VWPd4 in P4/mmm by DFT (r2SCAN) -> total magnetic moment per atom 0.00 Bohr magnetons per atom
Y2Rh3IrSi4 in P-4m2 by DFT (r2SCAN) -> real dielectric function ε1(633 nm) -0.99, imaginary permittivity ε″ at 633 nm 17
MgZr4Ir5 in P4/mmm by DFT (r2SCAN) -> DOS at the Fermi level (SOC included) 0.56 per eV per atom, spin-orbit-corrected cohesive energy E_coh 6.42 eV per atom
RbPbO2 in P-1 by hybrid DFT (HSE06) -> calculated VBM–CBM gap 2.73 eV
NbMo6Cr in Amm2 by DFT (r2SCAN) -> magnetization 0.065 T, spin polarization at the Fermi level -9 %
Ti7Ga2 in P-3m1 by DFT (r2SCAN) -> R(450 nm) 53 %, R(550 nm) 54 %, R(633 nm) 52 %, R(650 nm) 52 %
BaCu in R-3m by r2SCAN+rVV10 (remark: metallic, and in good metals electrons carry most of the heat) -> electronic thermal conductivity at 300 K from the Wiedemann–Franz law (r2SCAN) 23 W/(m K), B/G ratio 2.33, longitudinal sound velocity 2.47 km/s, S-wave velocity VS 1.29 km/s, mean acoustic wave velocity 1.44 km/s, θD 132 K, minimum lattice thermal conductivity 0.26 W/(m K)
Tl3PbCd2F9 in P-3m1 by r2SCAN + spin-orbit coupling -> spin-orbit-induced spin splitting in the valence band 0.00 meV, valence-band linear Rashba/Dresselhaus spin-splitting coefficient 0.00 eV Å, spin splitting of the conduction band 0.00 meV, k-linear conduction-band spin-splitting coefficient 0.00 eV Å